Crystal  Functional  Remark  Dissociation energy at 0 K [eV]
the gas-phase dissociation NbF5(NH3)⁺ (in loosely held pieces) → NbF5⁺ + NH3  ωB97M-V//ωB97X-D3(BJ)  not checked against measurements  3.83
gas-phase H-loss channel [SeH(NH2)]⁺ → [Se(NH2)]⁺ + H  ωB97M-V//ωB97X-D3(BJ)  not checked against measurements; spin-contaminated  2.92